Calculated properties

Compound & Space group & System & Theory & Remark & Surface formation energy [J/m²] & expt. \\
\hline
LiRh2As & Fm-3m & (110) surface, 8.3 Å film & LDA & doubtful: it includes the strain energy of another functional's geometry & 1.40 & - \\
SnCuAg(001) surface & I4/mmm & 19.2 Å film & GGA-PBEsol & doubtful: it includes the strain energy of another functional's geometry & 0.74 & - \\
Au(001) surface & - & 22.4 Å film & PET-MAD-S 1.6 (machine-learned potential) & - & 1.08 & Au (Fm-3m): mean surface energy 1.41 J/m² (at melting point, in vacuum, zero creep) \\
L10 PtCo(110) surface & P4/mmm & 5.7 Å film & MEAM (force field) & - & 2.41 & - \\
Mo₂W₂Nb(010) surface & Fmm2 & 9.0 Å film & GGA-PBEsol & - & 3.20 & - \\
SnSiC₂(112̄0) surface & P3m1 & 8.4 Å film & GGA-PBEsol & doubtful: it includes the strain energy of another functional's geometry & 1.85 & - \\
Hg₂Cd₃S₃Se₂(112̄0) surface & R3m & 4.3 Å film & r²SCAN & - & 0.27 & - \\
LiI(001) surface & Fm3̄m & 14.8 Å film & GGA-PBEsol & - & 0.12 & - \\
WNb₃Ta₂C₆(100) surface & C2/m & 9.4 Å film & r²SCAN & doubtful: it includes the strain energy of another functional's geometry & 3.03 & - \\
Ag₂GeS₃(100) surface & Cmc2₁ & 17.5 Å film & PET-MAD-S 1.6 (machine-learned potential) & - & 0.17 & - \\
Co₂LaGe₂(100) surface & I4/mmm & 4.0 Å film & LDA & doubtful: it includes the strain energy of another functional's geometry & 1.68 & - \\
Al₂AsSb(112̄0) surface & P3m1 & 10.4 Å film & PET-MAD-S 1.6 (machine-learned potential) & - & 0.59 & - \\
2H-InAs(101̄0) surface & - & 7.4 Å film & PET-OMat-S (machine-learned potential) & - & 0.39 & InAs (F-43m): surface energy 0.43 J/m² (single crystal, (110) face, indentation) \\
TaNb2Al9 & Immm & (001) surface, 11.5 Å film & r²SCAN & - & 2.14 & - \\
GaNi₂HfAs(100) surface & I4mm & 5.7 Å film & GGA-PBEsol & doubtful: it includes the strain energy of another functional's geometry & 1.81 & - \\
MoTi(010) surface & Cmmm & 4.7 Å film & EAM (force field) & - & 1.76 & - \\
GaAlNAs & R3m & (11-20) surface, 5.3 Å film & GGA-PBEsol & - & 0.54 & - \\
CuPt-ordered InGaSb2 & R3m & (11-20) surface, 4.5 Å film & PBE+D3(BJ) & doubtful: it includes the strain energy of another functional's geometry & 0.47 & - \\
MgTiN2 & Pnma & (001) surface, 7.1 Å film & MACE-MPA-0+D3(BJ) (machine-learned potential) & - & 2.10 & - \\
Cu₂Ni₃(110) surface & I4/mmm & 5.2 Å film & EAM (force field) & - & 2.81 & - \\
Ni₄Pt₃(100) surface & C2/m & 10.7 Å film & GGA-PBE & - & 2.02 & - \\
SiGeO₄(100) surface & P2₁ & 13.0 Å film & GGA-PBE & doubtful: it includes the strain energy of another functional's geometry & 1.34 & - \\
Na₄H₃F(110) surface & P4/mmm & 4.7 Å film & PET-OMat-S (machine-learned potential) & - & 0.21 & - \\
Al₂InP₃(100) surface & Cmc2₁ & 6.0 Å film & PBE+D3(BJ) & doubtful: it includes the strain energy of another functional's geometry & 1.04 & - \\
SnIn₃(010) surface & Cm & 8.3 Å film & PET-OMat-S (machine-learned potential) & - & 0.24 & - \\
thenardite (Na2SO4) & Fddd & (010) surface, 11.9 Å film & LDA & - & 0.54 & - \\
SnRh₂V(100) surface & I4/mmm & 4.0 Å film & r²SCAN & doubtful: it includes the strain energy of another functional's geometry & 1.83 & - \\
AlTlPAs(112̄0) surface & P3m1 & 8.2 Å film & MACE-MPA-0 (machine-learned potential) & - & 0.44 & - \\
WC-type NbN & P-6m2 & (11-20) surface, 7.3 Å film & LDA & - & 3.40 & - \\
CaLi₂GeO₄(100) surface & I4̄2m & 10.3 Å film & GGA-PBE & doubtful: it includes the strain energy of another functional's geometry & 0.94 & - \\
IrPtSi2 & Pmc21 & (010) surface, 6.0 Å film & PET-OMAD-S (machine-learned potential) & - & 2.09 & - \\
CuPt-ordered Ga₂PAs(112̄0) surface & - & 5.8 Å film & GGA-PBE & doubtful: it includes the strain energy of another functional's geometry & 0.66 & - \\